Simulation summary

| Formula | Symmetry | System | Method | Result |
|---|---|---|---|---|
| rhombohedral O3PbSn | R-3 | - | r²SCAN | a-axis lattice constant 5.431 Å; c-axis lattice parameter 20.44 Å |
| Al2FeMn | - | thin (110)-oriented layer, film thickness ~8 Å | PBEsol | a-axis lattice constant 4.080 Å; b lattice parameter 5.769 Å; mean nearest-neighbour distance 2.515 Å; geometric thickness (center to center of the outermost atoms) 6.763 Å |
| orthorhombic AlGa2Sb3 | Pmm2 | Mg_Ga (site 2 of 3), 25% Mg doping | r²SCAN | a-axis lattice constant 4.316 Å; b lattice parameter 13.25 Å; c-axis lattice parameter 6.255 Å; average distance from the dopant site to its 4 nearest neighbors 2.802 Å; relative change in volume per atom 2.633 % |
| trigonal ordered Hg0.25Zn0.75S0.75Se0.25 | P3m1 | Au_Zn (site 6 of 6), 1 out of 18 | r²SCAN | a-axis lattice constant 3.944 Å; c-axis lattice parameter 26.08 Å; average distance from the dopant site to its 4 nearest neighbors 2.492 Å; relative change in volume per atom 0.486 % |